| crystal | space group | system | functional | remark | r2SCAN energy of NH3 fragments coadsorbed on neighboring sites [eV] |
|---|---|---|---|---|---|
| tetragonal Hf4NbN4 | I4/m, #87 | (001) surface | r²SCAN | on (001), next to Hf | -2.40 |
| ZrNi2Si2 | I4/mmm | (001) surface | r²SCAN | on the Zr side of (001), next to Zr | -1.93 |
| tetragonal SmTiNi | P4/nmm, #129 | (001) surface | r²SCAN | on (001), N next to Sm, H to Ni, Sm and Ti | -2.10 |
| TiZnAl2 | P4/mmm | (111) surface | r²SCAN | on (111), next to Al and Ti | -1.45 |